| compound | method | remark | energy of substitutional Mg relative to the lowest-energy Mg configuration there [eV] | energy of the Mg–vacancy complex on Ru sites above the most stable Mg configuration there [eV] |
|---|---|---|---|---|
| Mg diffusion in bulk hcp Ru | PBEsol | the same calculation in r2SCAN missed its lab check | 0.00 | 2.73 |